Simulation summary

When Ba3Zn2Ga2 [C2/m, no. 12] is calculated with r2SCAN, the 11 component of the elastic stiffness tensor in Voigt notation is 42.3 GPa, the 12 component of the elastic stiffness tensor in Voigt notation is 19.9 GPa, the 13 component of the elastic stiffness tensor in Voigt notation is 22.7 GPa, the 22 component of the elastic stiffness tensor in Voigt notation is 43.0 GPa, the 23 component of the elastic stiffness tensor in Voigt notation is 8.3 GPa and the 33 component of the elastic stiffness tensor in Voigt notation is 44.8 GPa. We ran r2SCAN on AgCuPS4 [I-4, no. 82] and found that its 11 component of the elastic stiffness tensor in Voigt notation is 60.6 GPa, its 12 component of the elastic stiffness tensor in Voigt notation is 34.8 GPa, its 13 component of the elastic stiffness tensor in Voigt notation is 38.7 GPa, its 33 component of the elastic stiffness tensor in Voigt notation is 51.7 GPa, its 44 component of the elastic stiffness tensor in Voigt notation is 16.4 GPa and its 66 component of the elastic stiffness tensor in Voigt notation is 16.2 GPa. When Sm3RuO7 [Amm2, no. 38] is calculated with r2SCAN, the 11 component of the elastic stiffness tensor in Voigt notation is 276 GPa, the 12 component of the elastic stiffness tensor in Voigt notation is 130 GPa, the 13 component of the elastic stiffness tensor in Voigt notation is 69.4 GPa, the 22 component of the elastic stiffness tensor in Voigt notation is 292 GPa, the 23 component of the elastic stiffness tensor in Voigt notation is 104 GPa and the 33 component of the elastic stiffness tensor in Voigt notation is 119 GPa. We ran r2SCAN on Sc3Pd2Au2 [C2/m] and found that its 44 component of the elastic stiffness tensor in Voigt notation is 42.5 GPa, its 55 component of the elastic stiffness tensor in Voigt notation is 34.6 GPa, its 66 component of the elastic stiffness tensor in Voigt notation is 51.7 GPa, its 15 component of the elastic stiffness tensor in Voigt notation is -14.7 GPa, its 25 component of the elastic stiffness tensor in Voigt notation is 15.6 GPa and its 35 component of the elastic stiffness tensor in Voigt notation is 10.6 GPa. When C4H14F6N2O6P2U2 [P2_1/c, no. 14] is calculated with r2SCAN+rVV10, the 11 component of the elastic stiffness tensor in Voigt notation is 97.4 GPa, the 12 component of the elastic stiffness tensor in Voigt notation is 37.7 GPa, the 13 component of the elastic stiffness tensor in Voigt notation is 39.4 GPa, the 22 component of the elastic stiffness tensor in Voigt notation is 69.4 GPa, the 23 component of the elastic stiffness tensor in Voigt notation is 23.0 GPa and the 33 component of the elastic stiffness tensor in Voigt notation is 63.1 GPa. When ScMgAu2Zn2 [P-3m1, no. 164] is calculated with r2SCAN, the 11 component of the elastic stiffness tensor in Voigt notation is 188 GPa, the 12 component of the elastic stiffness tensor in Voigt notation is 107 GPa, the 13 component of the elastic stiffness tensor in Voigt notation is 52.1 GPa, the 33 component of the elastic stiffness tensor in Voigt notation is 115 GPa, the 44 component of the elastic stiffness tensor in Voigt notation is 29.1 GPa and the 14 component of the elastic stiffness tensor in Voigt notation is 0.9 GPa. We ran r2SCAN+U on LaCoF5 [C2/c, no. 15] and found that its 44 component of the elastic stiffness tensor in Voigt notation is 25.5 GPa, its 55 component of the elastic stiffness tensor in Voigt notation is 51.6 GPa, its 66 component of the elastic stiffness tensor in Voigt notation is 12.6 GPa, its 15 component of the elastic stiffness tensor in Voigt notation is 54.4 GPa, its 25 component of the elastic stiffness tensor in Voigt notation is -21.5 GPa and its 35 component of the elastic stiffness tensor in Voigt notation is -18.8 GPa. When BaSr2SnSe4 [Imma, no. 74] is calculated with r2SCAN+rVV10, the 44 component of the elastic stiffness tensor in Voigt notation is 16.9 GPa, the 55 component of the elastic stiffness tensor in Voigt notation is 17.0 GPa and the 66 component of the elastic stiffness tensor in Voigt notation is 48.2 GPa. We ran r2SCAN on La2Fe5B4 [Fmmm, no. 69] and found that its 11 component of the elastic stiffness tensor in Voigt notation is 272 GPa, its 12 component of the elastic stiffness tensor in Voigt notation is 97.8 GPa, its 13 component of the elastic stiffness tensor in Voigt notation is 80.5 GPa, its 22 component of the elastic stiffness tensor in Voigt notation is 201 GPa, its 23 component of the elastic stiffness tensor in Voigt notation is 97.4 GPa and its 33 component of the elastic stiffness tensor in Voigt notation is 250 GPa. When MnAs2S4 [C2/m] is calculated with r2SCAN+rVV10, the 46 component of the elastic stiffness tensor in Voigt notation is -0.7 GPa. When Sr2PtCuGa4 [Amm2] is calculated with r2SCAN, the 44 component of the elastic stiffness tensor in Voigt notation is 18.5 GPa, the 55 component of the elastic stiffness tensor in Voigt notation is 24.8 GPa and the 66 component of the elastic stiffness tensor in Voigt notation is 53.2 GPa. We ran r2SCAN+rVV10 on MgTe [I4/m, no. 87] (remark: elastically unstable) and found that its 16 component of the elastic stiffness tensor in Voigt notation is -4.0 GPa. When HfCo2Ga5 [I4/mmm, no. 139] is calculated with r2SCAN, the 11 component of the elastic stiffness tensor in Voigt notation is 229 GPa, the 12 component of the elastic stiffness tensor in Voigt notation is 68.1 GPa, the 13 component of the elastic stiffness tensor in Voigt notation is 94.6 GPa, the 33 component of the elastic stiffness tensor in Voigt notation is 215 GPa, the 44 component of the elastic stiffness tensor in Voigt notation is 82.5 GPa and the 66 component of the elastic stiffness tensor in Voigt notation is 87.9 GPa. We ran r2SCAN on Sc6RuRh [I4/mmm, no. 139] and found that its 11 component of the elastic stiffness tensor in Voigt notation is 133 GPa, its 12 component of the elastic stiffness tensor in Voigt notation is 77.7 GPa, its 13 component of the elastic stiffness tensor in Voigt notation is 57.8 GPa, its 33 component of the elastic stiffness tensor in Voigt notation is 87.1 GPa, its 44 component of the elastic stiffness tensor in Voigt notation is 47.3 GPa and its 66 component of the elastic stiffness tensor in Voigt notation is 66.5 GPa. When BaYF5 [C2/c] is calculated with r2SCAN, the 46 component of the elastic stiffness tensor in Voigt notation is 9.2 GPa. When CsSbF6 [R-3, no. 148] is calculated with r2SCAN, the 11 component of the elastic stiffness tensor in Voigt notation is 31.5 GPa, the 12 component of the elastic stiffness tensor in Voigt notation is 9.1 GPa, the 13 component of the elastic stiffness tensor in Voigt notation is 4.5 GPa, the 33 component of the elastic stiffness tensor in Voigt notation is 32.7 GPa, the 44 component of the elastic stiffness tensor in Voigt notation is 2.9 GPa and the 14 component of the elastic stiffness tensor in Voigt notation is -0.4 GPa.